According to LDA, a sheet of PtSnSSe3 (remark: doubtful) has an ionisation energy of 5.79 eV.

According to LDA, a Sb_Si center in PbSiGe2 (P-4m2) (1 in 8) has a density of states within about 0.4 eV of the Fermi energy of 0.179 states/eV per atom.

At the r2SCAN level, CrMoSi2(001) (P21) (9.4 Å film) shows a surface energy of 2.27 J m⁻².

According to PBE, a Si_i (q = 0) center in trigonal barium disilicide (P-3m1) (54-atom cell) has a density of states within about 0.4 eV of the Fermi energy of 0.365 states/eV per atom.

According to HSE06@PBE, wurtzite magnesium selenide(10-10) (18.3 Å film) has a calculated band gap of 3.53 eV. As measured, bulk MgSe (zinc blende, F-43m) has a band gap of 4.05 eV (300 K).

According to PBE, ZrSiN2O(010) (Cc) (8.6 Å film) has a calculated Eg^dir of 2.528 eV.

According to PBEsol, the (010) surface of TaWGe2Si2 (Amm2) (7.0 Å film) has a surface energy of 2.21 J m⁻².

According to PBEsol, Zn2Sn2AsP3 (C2) has an electron band mass of 0.05 m_0.